Computed values

Formula, Symmetry, Case, Functional, Mean transverse strain [%]
W3MoO12, P4, -3% uniaxial strain along [001], DFT-PBE, 0.555
hexagonal TaW2N3, #187, [0001] axis strained uniaxially by +2%, DFT-PBEsol, -0.511
rhombohedral Rb3Au3Sb2, #166, [0001] axis strained uniaxially by -2.25%, DFT-PBE, 0.981
NiAs-type barium monoxide, -, [1-100] axis strained uniaxially by -1.6%, DFT-PBEsol, 0.534